DFT results

At the PBE level, a (010)-oriented surface of GaAl₄AsSb₄ (P1) (8.7 Å film) shows an EA of 4.04 eV. According to r2SCAN, a W-on-Mo substitution (W_Mo) (site 2 of 3) in tantalum molybdenum nitride (TaMoN₂) (P6̄) (1 in 9) has a density of states within about 0.4 eV of the Fermi energy of 0.495 states/eV per atom. At the PET-OMAD-S (machine-learned potential) level, WGeSi (Cmmm) shows a bulk modulus K of 201 GPa. At the r2SCAN level, InGa₃P₂As₂ (Fmm2) shows a calculated bandgap energy of 1.14 eV. According to PBEsol, a (010) film of tantalum oxide (Ta₂O₅) (about 13 Å thick, with S for the outermost O) has a mean nearest-neighbour distance of 2.026 Å, a z_max − z_min of the atomic positions of 12.97 Å and a distance from a substituent to the closest unsubstituted atom of the slab of 2.233 Å. According to r2SCAN, a (001)-oriented surface of karrooite (MgTi₂O₅) (15.0 Å film) has a calculated lowest direct band-gap energy E_dir of 3.064 eV. Experimentally, bulk MgTi2O5 (Cmcm) has a band gap of 3.6 eV (298 K). According to SevenNet-l3i5 (machine-learned potential), magnesium cadmium zinc oxide (MgCdZn₂O₄) (P3m1) has a formation enthalpy of -1.60 eV atom⁻¹. At the r2SCAN level, a (112̄0)-oriented surface of delafossite LaCuO₂ (R3̄m) (7.6 Å film) shows a mean nearest-neighbour distance of 1.921 Å, a geometric slab thickness excluding atomic radii of 5.453 Å and a shortest interatomic distance d_min of 1.786 Å. According to LDA, a neutral vacant N site (Vac_N) (site 4 of 8) in GeSi₂N₄ (Pm) (28-atom cell) (remark: doubtful) has a net spin magnetisation per cell of 0.458 μ_B and a highest spin magnetic moment among all atomic sites of 0.152 μ_B. At the LDA level, a Sb-on-Si substitution (Sb_Si) (10-fold site) in PdCuSi₂Ge₂ (R3m) (1 in 8) (remark: doubtful: it includes the strain energy of another functional's geometry) shows a substitution energy of 0.39 eV. At the vdW-DF-cx level, a neutral vacant Si site (Vac_Si) (next to 3 Si and 1 Sn) in SnCSi₆ (R3m) (32-atom cell) shows a density of states within about 0.4 eV of the Fermi energy of 0.242 states/eV per atom. At the GLLB-SC level, a sheet of zirconium tin sulfide (ZrSn₂S₆) (C2/m) (2 layers) shows a me* of 0.99 m₀. At the PBE level, a (110)-oriented surface of Nb-Al compound Nb₃Al₈ (C2/m) (3.5 Å film) shows a mean nearest-neighbour distance of 2.658 Å, a geometric slab thickness excluding atomic radii of 2.578 Å and a shortest interatomic distance d_min of 2.650 Å. At the optB86b-vdW level, a (110)-oriented surface of rock-salt ZrC (Fm3̄m) (6.7 Å film) shows a density of states within about 0.2 eV of the Fermi energy of 0.298 states/eV per atom. According to MACE-MPA-0 (machine-learned potential), antiperovskite Sr₃PbO (Pm3̄m) has a Γ-point frequency of the computational cell's topmost phonon branch of 211.4 cm⁻¹. At the PBEsol level, a neutral vacant Ga site (Vac_Ga) in gallium niobium carbide (GaNbC₂) (P6₃mc) (32-atom cell) (remark: doubtful) shows a net spin magnetisation per cell of 0.249 μ_B and a highest spin magnetic moment among all atomic sites of 0.019 μ_B. At the r2SCAN level, a W-on-Ta substitution (W_Ta) in titanium niobium tantalum carbide (TiNb₂TaC₄) (P2/m) (1 in 4) shows a unit cell dimension a of 5.427 Å, a b of 3.136 Å, a lattice parameter c of 5.431 Å, an average bond length at the dopant site (6 nearest neighbors) of 2.194 Å and a relative change in volume per atom of -0.547 %. According to LDA, ScInSi₂O₇ (C2) has a ρ of 4.300 g/cm3, a mean nearest-neighbour distance of 1.710 Å, a unit cell dimension a of 6.512 Å, a b of 8.499 Å, a lattice parameter c of 4.688 Å and a cell angle beta (conventional cell) of 102.5 °. At the r2SCAN level, Na substituting for Rb in rock-salt RbH (Fm-3m) (1 in 27) (remark: doubtful) shows a substitution energy of 0.40 eV. At the MACE-MPA-0 (machine-learned potential) level, a neutral vacant O site (Vac_O) (4-fold site) in strontium hafnium tin oxide (Sr₂HfSnO₆) (C2/m) (30-atom cell, from the pure elements) shows a defect formation enthalpy ΔHf of 5.02 eV. According to PBEsol, a (110)-oriented surface of gallium arsenide (GaAs) (6.1 Å film) has an EA of 4.74 eV. As measured, the (110) surface of GaAs (F-43m) has an electron affinity of 4.07 eV (single crystal, (110) face, photoelectric threshold minus gap). At the PBE+D3(BJ) level, a sheet of 1T-TiTe₂ (2 layers) shows a mean nearest-neighbour distance of 2.749 Å, a z_max − z_min of the atomic positions of 9.975 Å and an average spacing between adjacent layers of 6.455 Å. According to PBEsol, a Cu-on-Ni substitution (Cu_Ni) (next to 7 Fe and 5 Ni) in Ni-Fe compound NiFe (Fmmm) (6.25% Cu) has a density of states within about 0.4 eV of the Fermi energy of 0.966 states/eV per atom, an electron spin polarization in an energy window around EF of -32.40 %, a net spin magnetisation per cell of 49.43 μ_B and a highest spin magnetic moment among all atomic sites of 2.591 μ_B. According to rSCAN, Sc substituting for Ti (site 2 of 3) in Ti3Nb3Al2C4 (P3m1) (16.7% Sc) has a density of states within about 0.4 eV of the Fermi energy of 0.296 states/eV per atom.